Formula	Theory	Remark	Adsorption energy from the free atom, once it has entered or rearranged the surface [eV]
a single Pt adatom on TiN(111), with a full layer of NH in the places of the next N	r²SCAN+rVV10	this method missed its lab check on metal adatoms; a lower site may have been missed; an idealized termination; one such structure, met by chance	-2.818